First-principles data

formula  symmetry  system  functional  remark  result
ZnTa$_{2}$O$_{6}$  P4$_{2}$/mnm  +1.5% biaxial (100) strain at constant perpendicular cell length  DFT-PBEsol  -  median optical transition energy 6.084 eV; total energy per atom referenced to zero strain 6.795 meV atom⁻¹; mean in-plane stress σ$_{∥}$ (positive = tensile) 6.578 GPa
Y$_{6}$WO$_{12}$  R-3  pressurized to 12 GPa  MN15-L  -  median optical transition energy 9.781 eV
In$_{2}$Al$_{6}$Sb$_{5}$As$_{3}$  P3m1  -1.5% biaxial (0001) strain at constant perpendicular cell length  TASK  -  median optical transition energy 4.980 eV
ZnBi$_{2}$O$_{6}$  Pnnm  -  DFT-PBEsol  doubtful: two programs disagree under PBEsol  median optical transition energy 2.318 eV
K$_{2}$PdF$_{3}$Cl  Amm2  -  DFT-PBEsol  -  median optical transition energy 8.734 eV
CaSn2S3  P-3m1  -  DFT-r2SCAN  -  median optical transition energy 3.671 eV
Sr$_{3}$MoO$_{6}$  C2/m  pressurized to 20 GPa  DFT-r2SCAN  -  median optical transition energy 8.466 eV
Cu$_{2}$MgSiSSe$_{3}$  Cm  at the lattice parameters of Cu$_{2}$MnSiSSe$_{3}$  DFT-PBEsol  -  median optical transition energy 4.726 eV